First-principles data

Within DFT-HSE06, EuBi<sub>2</sub>O<sub>4</sub>Cl (space group P4/mmm) is found to have a high-frequency dielectric constant of 4.95, a refractive index of 2.22, a birefringence Δn of 0.144, a reflectivity below the band gap of 0.144 and an electronic polarizability of 18.6 Å³ per formula unit.
PbZrO<sub>3</sub> (lead zirconium oxide) (space group Imma) was studied in DFT-HSE06, where its high-frequency dielectric constant equals 5.53, its refractive index equals 2.35, its birefringence Δn equals 0.017, its reflectivity below the band gap equals 0.163 and its electronic polarizability equals 10.2 Å³ per formula unit. When PbZrO3 (Pbam) is measured, the electronic permittivity is 4.8 and the refractive index is 2.18 (at 589 nm, middle principal value).
Within DFT-HSE06, Bi<sub>5</sub>V<sub>2</sub>O<sub>12</sub> (bismuth vanadium oxide) (space group C2) is found to have a high-frequency dielectric constant of 6.45, a refractive index of 2.54, a birefringence Δn of 0.220, a reflectivity below the band gap of 0.189 and an electronic polarizability of 41.5 Å³ per formula unit.
Within DFT-HSE06, monazite-type YPO<sub>4</sub> is found to have a high-frequency dielectric constant of 3.15, a refractive index of 1.78, a birefringence Δn of 0.054, a reflectivity below the band gap of 0.078 and an electronic polarizability of 6.79 Å³ per formula unit. Measurements on YPO4 (xenotime) find a refractive index of 1.72 (at 589 nm, mineral). Measurements on YPO4 (xenotime, I41/amd) find a size of the birefringence of 0.095 (at 589 nm).
Mg<sub>2</sub>RuO<sub>4</sub> (magnesium ruthenium oxide) (space group P4<sub>1</sub>22) was studied in r²SCAN and PBEsol+U, where its high-frequency dielectric constant equals 5.16, its ionic part of the relative permittivity equals 20.9, its refractive index equals 2.27, its birefringence Δn equals 0.080, its reflectivity below the band gap equals 0.151 and its electronic polarizability equals 10.5 Å³ per formula unit.
SrVSi<sub>2</sub>O<sub>6</sub> (space group C2/c) was studied in r²SCAN+U and HSE06, where its high-frequency dielectric constant equals 3.06, its ionic part of the relative permittivity equals 5.97, its refractive index equals 1.75, its birefringence Δn equals 0.041, its reflectivity below the band gap equals 0.074 and its electronic polarizability equals 11.5 Å³ per formula unit.
Within DFT-r2SCAN, double perovskite Ba<sub>2</sub>MgTeO<sub>6</sub> is found to have a high-frequency dielectric constant of 3.75, an ionic part of the relative permittivity of 10.6, a refractive index of 1.94, a birefringence Δn of 0.000, a reflectivity below the band gap of 0.102 and an electronic polarizability of 15.4 Å³ per formula unit.
SrCaMgP2 (space group Cmc21) was studied in DFT-HSE06, where its high-frequency dielectric constant equals 6.89, its refractive index equals 2.63, its birefringence Δn equals 0.014, its reflectivity below the band gap equals 0.201 and its electronic polarizability equals 19.5 Å³ per formula unit.
TmPO4 (space group I41/amd) was studied in DFT-r2SCAN, where its high-frequency dielectric constant equals 3.11, its ionic part of the relative permittivity equals 5.37, its refractive index equals 1.76, its birefringence Δn equals 0.093, its reflectivity below the band gap equals 0.077 and its electronic polarizability equals 6.79 Å³ per formula unit. In experiments on TmPO4 (I41/amd), the refractive index is 1.678 (at 589 nm, in the basal plane).
RbYTe<sub>2</sub> (rubidium yttrium telluride) (space group P6<sub>3</sub>/mmc) was studied in DFT-HSE06, where its high-frequency dielectric constant equals 5.61, its refractive index equals 2.37, its birefringence Δn equals 0.294, its reflectivity below the band gap equals 0.165 and its electronic polarizability equals 21.3 Å³ per formula unit.
Within DFT-HSE06, La<sub>6</sub>Al<sub>2</sub>SiS<sub>14</sub> (space group P3) is found to have a high-frequency dielectric constant of 5.87, a refractive index of 2.42, a birefringence Δn of 0.046, a reflectivity below the band gap of 0.173 and an electronic polarizability of 79.8 Å³ per formula unit.
ZrSnF<sub>6</sub> (zirconium tin fluoride) (space group P2/c) was studied in DFT-HSE06, where its high-frequency dielectric constant equals 2.95, its refractive index equals 1.72, its birefringence Δn equals 0.075, its reflectivity below the band gap equals 0.070 and its electronic polarizability equals 10.1 Å³ per formula unit.
Ba3La2(CO3)5F2 (space group C2/m) was studied in DFT-HSE06, where its high-frequency dielectric constant equals 2.85, its refractive index equals 1.69, its birefringence Δn equals 0.148, its reflectivity below the band gap equals 0.066 and its electronic polarizability equals 33.1 Å³ per formula unit.
Within DFT-HSE06, CaGeO3 wollastonite (space group P-1) is found to have a high-frequency dielectric constant of 2.83, a refractive index of 1.68, a birefringence Δn of 0.026, a reflectivity below the band gap of 0.065 and an electronic polarizability of 6.54 Å³ per formula unit.
Within DFT-r2SCAN, Na<sub>6</sub>P<sub>4</sub>O<sub>10</sub>·4H<sub>2</sub>O (space group P-1) is found to have a high-frequency dielectric constant of 2.43, an ionic part of the relative permittivity of 3.75, a refractive index of 1.56, a birefringence Δn of 0.100, a reflectivity below the band gap of 0.048 and an electronic polarizability of 27.7 Å³ per formula unit.
Within DFT-HSE06, AlWO<sub>4</sub> (aluminum tungsten oxide) (space group Cmmm) is found to have a high-frequency dielectric constant of 5.43, a refractive index of 2.33, a birefringence Δn of 0.838, a reflectivity below the band gap of 0.160 and an electronic polarizability of 8.59 Å³ per formula unit.